Calculated properties

Q: What does harmonic transition-state theory on RPBE//rev-vdW-DF2 give for the reaction Ru(CH3)Cp(CO)2* → Ru(CH3)(CO)2* + (Cp)* on Ru(0001) precovered with 7.5 CO per nm² (cell cross-section 1.59 nm^2) (remark: the barrier may be too high, as the path starts above the reactants' lowest state; the path may rise further; only an estimate, as no saddle converged; may be too fast, as any rise to the separated fragments isn't counted)?
A: The decadic logarithm of the reactive sticking coefficient at 300 °C in the absence of blocking by the layer is -35.2.

Task: estimate the harmonic transition-state theory on optB88-vdW//rev-vdW-DF2 result for the reaction MoCp2Cl2* → Mo(cyclo[CCHCHCHCH])CpCl2* + H* on Mo(110) precovered with 11.4 H per nm² (cell cross-section 1.75 nm^2) (remark: the same calculation in rev-vdW-DF2 missed its lab check on clean surfaces' barriers; any barrier to entering the layer is left out; may be too fast, as any rise to the separated fragments isn't counted).
Answer: decadic logarithm of the reactive sticking coefficient at 300 °C in the absence of blocking by the layer 0.0

Task: estimate the harmonic transition-state theory on RPBE//rev-vdW-DF2 result for the decomposition of H2O2* into OOH* and H* over Ir(111) with MeCp preadsorbed at 1.9 × 10¹⁴ cm⁻² (cell cross-section 1.61 nm^2) (remark: any barrier to entering the layer is left out).
Answer: decadic logarithm of the reactive sticking coefficient at 300 °C in the absence of blocking by the layer -6.6